DFT results

## glassy InGaZnO4, O atom (bonded to 1 In, 1 Ga and 1 Zn; to 1 In, 1 Ga and 2 Zn without the defect; 1.74 Å from the defect) at an O vacancy (charge +2; the missing O was bonded to 2 Ga and 1 Zn; nearest metals Zn at 1.8 Å, Ga at 2.2 Å, Ga at 2.3 Å, Zn at 2.9 Å and Zn at 3.4 Å)
r2SCAN results
remark: not checked against measurements; a learned potential made the glass; without the cell's charged background, about 0.2 eV higher per unit of positive charge; with the core hole its sign may differ
initial-state O 1s binding-energy shift (relative to its element's mean in the defect-free film): -0.01 eV
initial-state O 1s binding-energy shift (relative to the same atom without the defect): -0.58 eV